Calculations on rhombohedral Ni4GeSi3 [R3] (+1% equibiaxial strain in (0001), other strain components zero) with MACE-MPA-0 (machine-learned potential) yield an energy relative to the unstrained cell of 2.737 meV/atom and a mean in-plane stress, positive in tension of 3.642 GPa.

With PET-OMat-S (machine-learned potential), we obtain for orthorhombic NiPtGeSi [Pmn21] (under uniaxial strain of +3% in the [010] direction, other dimensions fixed) an energy relative to the unstrained cell of 7.985 meV/atom and a uniaxial stress, positive in tension of 5.600 GPa.

With DFT (PBEsol), we obtain for monoclinic ZnHg2Te3 [C2] (-1% (100) biaxial strain) an energy relative to the unstrained cell of 0.993 meV/atom and a mean in-plane stress, positive in tension of -0.583 GPa.

With EAM (force field), we obtain for orthorhombic NiPdPtFe [Pmmm] (+1.2% (010) biaxial strain) an energy relative to the unstrained cell of 1.920 meV/atom and a mean in-plane stress, positive in tension of 1.936 GPa.

Calculations on orthorhombic Ti2SeS [Imm2] (+1.5% equibiaxial strain in (100), other strain components zero) with PET-OMAD-S (machine-learned potential) yield an energy relative to the unstrained cell of 7.081 meV/atom and a mean in-plane stress, positive in tension of 4.775 GPa.

Calculations on orthorhombic SnGeO4 [Cmmm] (under uniaxial strain of +3% in the [001] direction, other dimensions fixed) with DFT (PBE) yield an energy relative to the unstrained cell of 11.07 meV/atom and a uniaxial stress, positive in tension of 10.07 GPa.

Calculations on Be12V [I4/mmm] (-1% biaxial strain in the (001) plane) with PET-OMat-S (machine-learned potential) yield an energy relative to the unstrained cell of 1.701 meV/atom and a mean in-plane stress, positive in tension of -3.325 GPa.

With vdW-DF-cx, we obtain for In3GaSe3S [P3m1] (+2.4% biaxial strain in the (0001) plane, other dimensions held) an energy relative to the unstrained cell of 8.776 meV/atom and a mean in-plane stress, positive in tension of 1.963 GPa.